r²SCAN+rVV10 predicts that the reaction Si-H* + SiH3(NiPr2) → Si-NiPr2* + SiH4 (ligand's swap with surface hydrogen) on Si(100)-(2×1):H (one H per dimer atom) (1.18 nm² surface cell) (remark: so low a frequency is only rough) has a lower bound on the imaginary frequency of the transition state of 160 cm^-1.

r²SCAN+rVV10 gives the reaction O-WF5* + H2S → O-WF4(SH)* + HF (co-reactant's ligand exchange; following O-H* + WF6 → O-WF5* + HF; the grafted W is bonded to one O of the surface) on α-cristobalite SiO2(101) slab with 4.9 single Si–OH groups per square nanometer of surface (1.63 nm² surface cell) (remark: so low a frequency is only rough) a lower bound on the imaginary frequency of the transition state of 187 cm^-1.

r²SCAN+rVV10 gives the reaction O-Ti(OiPr)3* + H2O → O-Ti(OH)(OiPr)2* + iPrOH (co-reactant's ligand exchange; following O-H* + Ti(OiPr)4 → O-Ti(OiPr)3* + iPrOH; the grafted Ti is bonded to two O and one OH of the surface) on hydroxylated m-ZrO2(001) with 7.5 bridging OH per nm² (1.07 nm² surface cell) (remark: so low a frequency is only rough) a lower bound on the imaginary frequency of the transition state of 117 cm^-1.

r²SCAN+rVV10 gives the reaction O-TaCl4* + H2O → O-TaCl3(OH)* + HCl (co-reactant's ligand exchange; following O-H* + TaCl5 → O-TaCl4* + HCl; the grafted Ta is bonded to one O and two OH of the surface) on α-Al2O3(0001) bearing 15.3 bridging OH per nm² (hydroxylated) (1.37 nm² surface cell) (remark: so low a frequency is only rough) a lower bound on the imaginary frequency of the transition state of 108 cm^-1.